{"compound": "Bi2RuLiO6", "space_group": "R3, rhombohedral", "method": "r2SCAN+SOC", "remark": "not the ground state", "calculated band-gap energy [eV]": 0.4}
{"compound": "Cd2MgSe3", "space_group": "Cmc2_1, orthorhombic", "system": "+2% (001) biaxial strain, out-of-plane dimension fixed", "method": "LAK", "calculated smallest direct gap [eV]": 1.977}
{"compound": "C54 TiGe2", "system": "-0.5% axial strain in the [001] direction", "method": "LDA", "DOS within ~0.2 eV of EF [states/eV per atom]": 0.366, "elastic strain energy [meV/atom]": 0.253, "stress along the uniaxial loading direction (positive for tension) [GPa]": -1.526}
{"compound": "Ni4Sr2Si3Ge", "space_group": "Amm2, orthorhombic", "method": "r2SCAN", "volume [A^3/atom]": 17}
{"compound": "Al4S4TeSe", "space_group": "Imm2, orthorhombic", "method": "LDA", "calculated band-gap energy [eV]": 2.4}
{"compound": "Ca3As2", "space_group": "P-3m1, trigonal", "method": "PET-OMAD-S (machine-learned potential)", "volume [A^3/atom]": 27}
{"compound": "Ag2CuPd3O6", "space_group": "P2/m, monoclinic", "method": "r2SCAN", "enthalpy of formation [eV per atom]": -0.5}
{"compound": "CSi3", "space_group": "P2/m, monoclinic", "method": "TASK", "DOS within ~0.2 eV of EF [states/eV per atom]": 0.162}
{"compound": "In4As2NP", "space_group": "Cm, monoclinic", "method": "HSE06", "alloy formation enthalpy from the Cm parent compounds In4N3P and In4As3P [meV/atom]": 98.03}
{"compound": "ThCdLi2Te4", "space_group": "P2/m, monoclinic", "method": "PET-MAD-S 1.6 (machine-learned potential)", "enthalpy of formation [eV per atom]": -1.1}
{"compound": "Al2GaInSb2As2", "space_group": "Cm, monoclinic", "method": "PET-OMAD-S (machine-learned potential)", "K0 [GPa]": 54}
{"compound": "AgYNa2I6", "space_group": "R3, rhombohedral", "method": "r2SCAN", "enthalpy of formation [eV per atom]": -1.4}